DFT results

The recoil ejection of Ti from the surface of bare C54-TiSi2(001) (kick along the outward normal to Ti, 2 Ti-Ti and 8 Ti-Si bonds to the surface, 0.07 Å below the highest atom, 1.57 nm² cell at 0 K, one trajectory at 7.239 eV recoil) was studied in r²SCAN molecular dynamics, where its displacement of Ti along the outward surface normal after 103.02 fs equals 3.51 Å and its displacement of Ti along the outward surface normal after 130.84 fs equals 4.01 Å.